Sc6RuSn2 (space group P-62m) | r2SCAN | density 4.98 g/cm³ | energy above competing phases 32 meV/atom | cohesive energy 4.69 eV/atom | states at Fermi level 0.46 per eV per atom